DFT results

1. Co<sub>5</sub>Se<sub>8</sub> in No. 216: r2SCAN meta-GGA density of states N(E) averaged over approximately E<sub>F</sub> ± 0.4 eV 0.562 states/eV per atom
2. GeNi<sub>7</sub>PdSi<sub>7</sub> in No. 6: HSE12 density of states N(E) averaged over approximately E<sub>F</sub> ± 0.4 eV 0.193 states/eV per atom
3. Hf<sub>29</sub>Si<sub>18</sub>Sr in No. 8: HISS density of states N(E) averaged over approximately E<sub>F</sub> ± 0.4 eV 0.357 states/eV per atom
4. Au<sub>7</sub>Ga<sub>4</sub>Y<sub>3</sub> in No. 2: r2SCAN meta-GGA density of states N(E) averaged over approximately E<sub>F</sub> ± 0.4 eV 0.455 states/eV per atom
5. S<sub>3</sub>SeVW in No. 44, Se<sub>W</sub><sup>0</sup>, supercell of 24 atoms: DFT-LDA density of states N(E) averaged over approximately E<sub>F</sub> ± 0.4 eV 0.510 states/eV per atom, spin polarization near the Fermi level -3.15 %, net spin magnetic moment per cell 1.857 μ_B, largest local magnetic moment (spin contribution) 0.468 μ_B
6. Pt<sub>4</sub>SSe<sub>9</sub>V in No. 156, Vac<sub>Pt</sub><sup>0</sup> (site 3 of 4), supercell of 45 atoms: rVV10 density of states N(E) averaged over approximately E<sub>F</sub> ± 0.4 eV 0.497 states/eV per atom, spin polarization near the Fermi level 33.34 %, net spin magnetic moment per cell 3.928 μ_B, largest local magnetic moment (spin contribution) 1.549 μ_B
7. Ca<sub>2</sub>Ge<sub>3</sub>Pt in No. 191, Ba<sub>Ca</sub> (next to 8 Ge and 4 Pt), 1 out of 8: HSE06 hybrid DFT density of states N(E) averaged over approximately E<sub>F</sub> ± 0.4 eV 0.216 states/eV per atom
8. MgMoPd<sub>6</sub> in No. 123: HSE06 hybrid DFT density of states N(E) averaged over approximately E<sub>F</sub> ± 0.4 eV 0.319 states/eV per atom
9. Pt<sub>3</sub>S<sub>3</sub>Se<sub>7</sub>Sn<sub>2</sub> in No. 156, Pt<sub>i</sub><sup>0</sup>, supercell of 45 atoms: rVV10 (remark: doubtful: the cells may differ in a second way, such as a distortion that only some of them made, so their differences needn't come from the stated change) density of states N(E) averaged over approximately E<sub>F</sub> ± 0.4 eV 0.264 states/eV per atom
10. Ge<sub>2</sub>IrRhSr in No. 22: DFT (PBEsol) density of states N(E) averaged over approximately E<sub>F</sub> ± 0.4 eV 0.321 states/eV per atom
11. Hf3Zr3NiSb2 in P31m, neutral Zr vacancy, 27-atom cell: SOGGA density of states N(E) averaged over approximately E<sub>F</sub> ± 0.4 eV 0.867 states/eV per atom
12. Cu<sub>2</sub>Ga<sub>4</sub>VZr in No. 99: r2SCAN meta-GGA (remark: doubtful: the cells may be in different spin or electronic states, so their differences needn't come from the stated change) density of states N(E) averaged over approximately E<sub>F</sub> ± 0.4 eV 0.512 states/eV per atom
13. Ru<sub>5</sub>V<sub>4</sub>Zr in No. 123: DFT (PBEsol) density of states N(E) averaged over approximately E<sub>F</sub> ± 0.4 eV 1.147 states/eV per atom
14. MoNbSe<sub>8</sub>Ta<sub>2</sub> in No. 187, Sb<sub>Nb</sub>, 1 out of 4: BEEF-vdW (remark: doubtful: the cells may differ in a second way, such as a distortion that only some of them made, so their differences needn't come from the stated change) density of states N(E) averaged over approximately E<sub>F</sub> ± 0.4 eV 0.485 states/eV per atom
15. L12 Pt3In in Pm-3m: WC density of states N(E) averaged over approximately E<sub>F</sub> ± 0.4 eV 0.696 states/eV per atom
16. Hf3Fe2In3 in P31m, Cd substituting for In, 1 in 9: r2SCAN meta-GGA density of states N(E) averaged over approximately E<sub>F</sub> ± 0.4 eV 0.714 states/eV per atom
17. FeGe<sub>4</sub>Pt<sub>3</sub>Y<sub>2</sub> in No. 115: DFT (PBEsol) density of states N(E) averaged over approximately E<sub>F</sub> ± 0.4 eV 0.530 states/eV per atom
18. Mg3Sc4Cu in P4/mmm: HSE06 hybrid DFT density of states N(E) averaged over approximately E<sub>F</sub> ± 0.4 eV 0.605 states/eV per atom
19. AlGe<sub>2</sub>InSr in No. 156, Ga<sub>Al</sub>, 1 out of 9: rev-vdW-DF2 density of states N(E) averaged over approximately E<sub>F</sub> ± 0.4 eV 0.152 states/eV per atom
20. AgCa<sub>3</sub>Pd<sub>2</sub> in No. 123, Au<sub>Ag</sub>, 1 out of 4: r2SCAN+SOC density of states N(E) averaged over approximately E<sub>F</sub> ± 0.4 eV 0.373 states/eV per atom
21. Au3Sn3Bi in R-3: TM density of states N(E) averaged over approximately E<sub>F</sub> ± 0.4 eV 0.422 states/eV per atom
22. C54 TiSi2 in Fddd, Pt substituting for Ti, 1 in 12: r2SCAN meta-GGA density of states N(E) averaged over approximately E<sub>F</sub> ± 0.4 eV 0.324 states/eV per atom
23. Ir<sub>5</sub>NbTa<sub>3</sub> in No. 44: DFT (PBEsol) density of states N(E) averaged over approximately E<sub>F</sub> ± 0.4 eV 0.654 states/eV per atom, ΔE<sub>mix</sub> vs. I4/mmm Ta<sub>4</sub>Ir<sub>5</sub> and I4/mmm Nb<sub>4</sub>Ir<sub>5</sub> -0.514 meV/atom
24. AuBiPd<sub>14</sub> in No. 123: r2SCAN meta-GGA density of states N(E) averaged over approximately E<sub>F</sub> ± 0.4 eV 1.306 states/eV per atom
25. Au<sub>3</sub>Ba<sub>2</sub>Ge<sub>4</sub>Mg in No. 115, Si<sub>Ge</sub> (site 1 of 3), 1 out of 16: HSE06 hybrid DFT density of states N(E) averaged over approximately E<sub>F</sub> ± 0.4 eV 0.311 states/eV per atom
26. AlCo<sub>3</sub>Cu<sub>4</sub> in No. 156, Pt<sub>Co</sub> (site 2 of 3), dopant: Pt, 16.7%: r2SCAN meta-GGA density of states N(E) averaged over approximately E<sub>F</sub> ± 0.4 eV 0.540 states/eV per atom, spin polarization near the Fermi level -48.99 %, net spin magnetic moment per cell 9.554 μ_B, largest local magnetic moment (spin contribution) 2.082 μ_B
27. alpha-Sn in Fd-3m, Te substituting for Sn, 1 in 32: HSE06 hybrid DFT (remark: doubtful) density of states N(E) averaged over approximately E<sub>F</sub> ± 0.4 eV 0.203 states/eV per atom
28. In<sub>3</sub>PbRu<sub>2</sub> in No. 69: DFT (PBEsol) density of states N(E) averaged over approximately E<sub>F</sub> ± 0.4 eV 0.579 states/eV per atom, polycrystalline shear modulus in the Voigt-Reuss-Hill approximation 54.67 GPa, VRH-averaged elastic modulus E 140.4 GPa, maximum zone-centre vibrational frequency of the computational cell 235.7 cm⁻¹, ν<sub>VRH</sub> 0.284, polycrystalline P-wave velocity 4.297 km/s
29. hexagonal zirconium monoxide, Pt<sub>Zr</sub> (6-fold site), 1 out of 27: HSE06 hybrid DFT density of states N(E) averaged over approximately E<sub>F</sub> ± 0.4 eV 0.174 states/eV per atom
30. Au<sub>3</sub>Ga<sub>4</sub>La<sub>2</sub>Zn in No. 115, Ge<sub>Ga</sub> (site 1 of 3), 1 out of 16: r2SCAN meta-GGA density of states N(E) averaged over approximately E<sub>F</sub> ± 0.4 eV 0.417 states/eV per atom
31. N<sub>4</sub>Nb<sub>2</sub>TaV in No. 187: optB86b-vdW density of states N(E) averaged over approximately E<sub>F</sub> ± 0.4 eV 0.180 states/eV per atom
32. Hf2FeSi2 in C2/m, Al substituting for Si (next to 1 Fe, 7 Hf and 1 Si), 1 in 12: DFT (PBEsol) density of states N(E) averaged over approximately E<sub>F</sub> ± 0.4 eV 0.566 states/eV per atom